aqueous [Mo(C6H4O2)(OH)2(H2O)2], octahedral, triplet, ligand bound by 2 phenolic O; ligand, in any protonation state: catecholate by B3LYP-D4/C-PCM with 12 explicit outer waters => average Mo–O_phenol distance 2.042 Å, average Mo–O distance to the hydroxo ligands 1.941 Å, average Mo–O distance to the coordinated water molecules 2.183 Å, hydrogen-bond number N_HB (donor: solute, acceptor: outer waters) 6, hydrogen-bond number N_HB (donor: outer waters, acceptor: solute) 5